Task: estimate the HSE06 hybrid DFT result for Sr2Ir (space group Fm-3m) (remark: doubtful: the average over energy may be far from the value at the Fermi level itself, and can even change the other way).
Answer: density of states within about 0.2 eV of the Fermi level 0.767 states/eV per atom

Task: estimate the DFT (PBEsol) result for TaNbCN (space group Pmma) (remark: without LO-TO splitting).
Answer: highest zone-center phonon frequency 775 cm⁻¹

Task: estimate the HSE06 hybrid DFT result for Sc₂As₂STe₅ (space group R3m, no. 160).
Answer: calculated smallest direct gap 1.271 eV

Task: estimate the r2SCAN meta-GGA result for OsRuSb4 (space group P2/m).
Answer: volume 21.6 Å³ per atom

Task: estimate the rVV10 result for LuHBrI (space group P6₃mc, no. 186).
Answer: lowest optical phonon at the zone centre (negative if imaginary) 15.44 cm⁻¹

Q: What does HSE06 hybrid DFT give for Ag₂PdS₂ (space group Cmc2₁, no. 36) (remark: doubtful: it relaxed to a cell whose proportions differ from the given one's by over 8%)?
A: The formation energy is -0.27 eV per atom.

Q: What does rev-vdW-DF2 give for hexagonal NbB₂ (+0.8% (101̄0) biaxial strain)?
A: The density of states within about 0.2 eV of the Fermi level is 0.357 states/eV per atom, the mean Fermi velocity is 8.048 10⁵ m/s, the energy relative to the unstrained cell is 2.272 meV/atom and the mean in-plane stress, positive in tension is 4.815 GPa.

Task: estimate the LAK result for Pb₄Cd₂S₃Se₃ (space group C2/m, no. 12).
Answer: calculated band gap 1.05 eV

Q: What does revM06 give for Cs2PtP2 (space group Cmcm)?
A: The calculated band gap is 2.91 eV.

Task: estimate the DFT (PBEsol) result for Cs₂CaCd₂Se₄ (space group C2/m, no. 12) (-3% (010) biaxial strain, out-of-plane dimension fixed).
Answer: calculated smallest direct gap 1.506 eV

Task: estimate the r2SCAN meta-GGA result for ordered Si₀.₅Sn₀.₅ (space group Pmna, no. 53).
Answer: lattice constant a 4.189 Å, lattice constant b 8.548 Å, lattice constant c 5.941 Å, density 4.584 g/cm³ and mean distance to the nearest neighbour 2.488 Å

Q: What does DD-RSH-CAM give for RaGa₂H₆ (space group R3m, no. 160)?
A: The calculated smallest direct gap is 4.519 eV.

Q: What does DFT (PBEsol) give for Ta₆Zn₂GaAl₃ (space group C2, no. 5)?
A: The volume is 16.1 Å³ per atom.

Task: estimate the HSE06 hybrid DFT result for Ti₂Cr₃Mo (space group R3̄m, no. 166).
Answer: longitudinal speed of sound in a polycrystal 6.789 km/s, transverse speed of sound in a polycrystal 3.258 km/s and elastic Debye temperature 453.7 K

Task: estimate the DFT (PBEsol) result for Tl₂SrPb₂Se₄ (space group C2/m, no. 12).
Answer: hole mass (harmonic mean over directions) 0.390 m_e, shear modulus (Hill average) 6.90 GPa, Young's modulus (Hill average) 18.86 GPa, Poisson's ratio (Hill average) 0.368 and longitudinal speed of sound in a polycrystal 2.111 km/s

Q: What does HSE06 hybrid DFT give for AuAg₂ (space group C2/m, no. 12)?
A: The calculated band gap is 0.00 eV.

Task: estimate the DFT (PBEsol) result for LaNiPdAs2 (space group I-4m2).
Answer: calculated band gap 0.00 eV

Task: estimate the r2SCAN meta-GGA result for Sn₂GeSTe₂ (space group P3m1, no. 156).
Answer: volume 28.8 Å³ per atom

Task: estimate the DFT (PBEsol) result for LaY2Rh3C6 (space group C2) (remark: doubtful: it relaxed to a cell whose proportions differ from the given one's by over 8%).
Answer: formation energy -0.35 eV per atom

Task: estimate the PET-OMat-S (machine-learned potential) result for V4N (space group Cmmm).
Answer: volume 11.9 Å³ per atom

Task: estimate the r2SCAN meta-GGA result for Ba₃Sr₃Se₂Te₄ (space group C2, no. 5) (remark: doubtful).
Answer: mean electron effective mass 0.39 electron masses

Q: What does r2SCAN meta-GGA give for In₄AlP₄Sb (space group Imm2, no. 44)?
A: The formation energy is -0.37 eV per atom.

Task: estimate the MACE-MPA-0 (machine-learned potential) result for Y3O4I (space group P4/mmm).
Answer: formation energy -3.28 eV per atom

Q: What does HSE06 hybrid DFT give for MgIrGa (space group I4mm, no. 107)?
A: The volume is 15.1 Å³ per atom.

Task: estimate the HSE06 hybrid DFT result for AgHg2GaS4 (space group I-42m) (+2% biaxial strain in the (001) plane, other dimensions held).
Answer: mean distance to the nearest neighbour 2.425 Å, shortest distance from Hg to its first shell of neighbours 2.591 Å and longest distance from Hg to its first shell of neighbours 2.591 Å

Q: What does LAK give for Rh₃CuAl₄ (space group P4/mmm, no. 123)?
A: The density of states within about 0.2 eV of the Fermi level is 0.222 states/eV per atom.

Task: estimate the DFT-LDA result for Pb₄Te₄SeS (space group P2/m, no. 10).
Answer: volume 29.1 Å³ per atom

Task: estimate the AK13 result for Ag₂In₂Se₃Te (space group C2, no. 5).
Answer: mean electron effective mass 0.16 electron masses

Task: estimate the r2SCAN meta-GGA result for Pd₃PtGeSi₃ (space group P4mm, no. 99).
Answer: volume 14.7 Å³ per atom

Q: What does r2SCAN+SOC give for Zr3Ti3Si2P (space group P-62m)?
A: The density of states within about 0.2 eV of the Fermi level is 0.352 states/eV per atom.

Q: What does r2SCAN meta-GGA give for Hf₂CuB₂ (space group Cmmm, no. 65)?
A: The electron-phonon coupling constant λ is 0.401 and the electrons' mean free path at 300 K is 7.762 nm.

Task: estimate the DFT (PBEsol) result for Co₃Ni (space group Pm3̄m, no. 221) (at 3 gigapascals).
Answer: lowest optical phonon at the zone centre (negative if imaginary) 189.2 cm⁻¹